First-principles data

[DFT (r2SCAN)] monoclinic PdRhCoY₄ in P2/m, No. 10: mean distance d_avg of the 11 nearest atoms from the Rh site = 3.070 Å